{"compound": "CsMg3CdBi3", "space_group": "Pmm2", "method": "hybrid DFT (HSE06)", "theoretical minimum vertical band gap [eV]": 0.924}
{"compound": "B4NAsSb2", "space_group": "P3m1", "method": "PET-OMat-S (machine-learned potential)", "remark": "without LO-TO splitting", "highest Γ-point phonon frequency [1/cm]": 858}
{"compound": "Ru2FeAl", "space_group": "Fm-3m", "method": "hybrid DFT (HSE06)", "remark": "not the ground state", "theoretical bandgap [eV]": 0.00}
{"compound": "CdHgZn2S4", "space_group": "I-42m", "method": "DSH", "theoretical bandgap [eV]": 2.31}
{"compound": "Ta5Mn3", "space_group": "P4/mmm", "method": "MACE-MPA-0 (machine-learned potential)", "G_H [GPa]": 98.49, "VRH-averaged elastic modulus E [GPa]": 262.3, "C11 [GPa]": 420.7, "C12 [GPa]": 210.7, "C13 [GPa]": 174.2, "C33 [GPa]": 384.5}
{"compound": "Pt5Cu2Al7", "space_group": "Cmmm", "system": "under biaxial strain of -2.4% in the (001) plane", "method": "DFT (r2SCAN)", "unit-cell parameter a [angstrom]": 4.013, "length of lattice vector b [angstrom]": 28.10, "lattice parameter c [angstrom]": 3.426, "calculated density [g/cm^3]": 11.10, "average nearest-neighbor distance [angstrom]": 2.615, "minimum first-shell distance around Cu [angstrom]": 2.610}
{"compound": "OII-hafnia", "method": "SCAN", "threshold energy for strong absorption (10 per micrometer) [eV]": 5.626, "power reflection coefficient at 589 nm [%]": 16.17, "refractive index n (λ = 589 nm)": 2.345, "absorption index k at 589 nm": 0.000, "refractive index n (λ = 193 nm)": 3.303, "absorption index k at 193 nm": 0.621, "measured": "HfO2 (phase not stated): refractive index 1.95 (infrared)"}
{"compound": "Cd7SSe5Te", "space_group": "R3m", "method": "DFT (PBEsol)", "formation energy [eV/atom]": -0.44}
{"compound": "HfTa2Pt2S10", "space_group": "C2/m", "system": "+1.5% biaxial strain in the (001) plane", "method": "r²SCAN+D3(BJ)", "longest Pt bond length in the first coordination shell [angstrom]": 2.412, "perpendicular strain ε_⊥ along the (001) normal [%]": -1.397}
{"compound": "V2NiRu7Si6", "space_group": "Fmm2", "system": "under biaxial strain of -1.5% in the (001) plane", "method": "OFR2", "DOS near E_F (about ±0.4 eV) [states/eV per atom]": 0.546}
{"compound": "HfTaV2Ge2", "space_group": "P4mm", "method": "DFT (PBEsol)", "DOS near E_F (about ±0.2 eV) [states/eV per atom]": 0.405, "G_H [GPa]": 64.03, "VRH-averaged elastic modulus E [GPa]": 172.4, "C11 [GPa]": 232.4, "C12 [GPa]": 213.3, "C13 [GPa]": 109.4}
{"compound": "Y2FeCoGe4", "space_group": "C2", "system": "(001) plane strained biaxially by +2.25%, remaining dimensions unchanged", "method": "DFT (r2SCAN)", "average nearest-neighbor distance [angstrom]": 2.512, "minimum first-shell distance around Fe [angstrom]": 2.271, "longest Fe bond length in the first coordination shell [angstrom]": 2.406}